Si: the Si(001) surface with 2 C and 1 O added, structure 45a3dc; PBEsol; energy from the start: -1.57 eV